Computed values

Experimentally, NaInO2 (R-3m) has a band gap of 3.9 eV (powder). DFT-LDA predicts that NaInO2 [R-3m] has a computed energy band gap of 2.16 eV.
In experiments on Na (bcc, Im-3m) at ambient pressure, the band gap is 0 eV (a metal, no gap). GGA-PBE gives Na [Im-3m] (at 6 GPa) a computed energy band gap of 0.00 eV.